Calculated properties

DFT-r2SCAN gives C2 hydrogen hydrate (H2·H2O) (P4_12_12, tetragonal) a ΔE_f of -0.62 eV/atom.